Simulation summary

PBEsol predicts that a neutral Cu vacancy in Ca3Pt3Cu (space group Cmcm) (42-atom cell) has an electronic DOS in a window of about ±0.4 eV centered on the Fermi energy of 0.414 states/eV per atom.

HISS predicts that the (001) monoclinic In₆GaBi₂ surface (space group #12) (7.9 Å film) has a workfunction of 3.81 eV.